DFT results

When aragonite-type lanthanum borate is calculated with HSE06, the calculated least direct gap is 6.72 eV and the calculated band gap with spin-orbit coupling is 6.68 eV.
When Rb₂AsS₃ in C2/m, #12 is calculated with HSE06, the calculated least direct gap is 2.95 eV and the calculated band gap with spin-orbit coupling is 2.90 eV.
We ran HSE06 on As2S5 in P-1 and found that its calculated least direct gap is 2.64 eV.
We ran HSE06 on LiIn3As2S2 in P-4m2 and found that its calculated least direct gap is 1.18 eV.
When YInS₃ in Pnma, #62 is calculated with r²SCANh, the calculated least direct gap is 2.73 eV, the calculated band gap with spin-orbit coupling is 2.73 eV, the density is 4.52 g/cm³ and the energy above competing phases is 55 meV/atom.
We ran HSE06 on K4BeAs2 in R-3m and found that its calculated least direct gap is 1.63 eV.
We ran HSE06 on V₂OF₈ in P2/c, #13 and found that its calculated least direct gap is 4.00 eV and its density is 2.29 g/cm³.
We ran HSE06 on BaMg2F6 in P4/mmm and found that its calculated least direct gap is 9.53 eV and its calculated band gap with spin-orbit coupling is 9.38 eV.
When Pb3O4 in Pbam is calculated with HSE06, the calculated least direct gap is 2.57 eV.
When MgZrF₆ (magnesium hexafluorozirconate) in Fm3̄m, #225 is calculated with HSE06, the calculated least direct gap is 9.15 eV.
When Ba2NbO3N in Cmcm is calculated with HSE06, the calculated least direct gap is 1.51 eV.
We ran HSE06 on Rb2InGe4As7 in Cm and found that its calculated least direct gap is 0.09 eV.
We ran HSE06+D3 on P₄O₇Se in P2₁/c, #14 and found that its calculated least direct gap is 4.93 eV, its density is 2.74 g/cm³ and its energy above competing phases is 97 meV/atom.
We ran HSE06 on LiCaN in Pnma, #62 and found that its calculated least direct gap is 2.43 eV.
When YZnPO in R3̄m, #166 is calculated with HSE06, the calculated least direct gap is 2.07 eV, the density is 5.07 g/cm³ and the energy above competing phases is -26 meV/atom.
When CdInSbTe in R3m, #160 is calculated with HSE06, the calculated least direct gap is 0.82 eV and the calculated band gap with spin-orbit coupling is 0.55 eV.